Calculated properties

[GGA-PBEsol] Ni3In2Sb [P6/mmm]: ΔEf = -0.19 eV per atom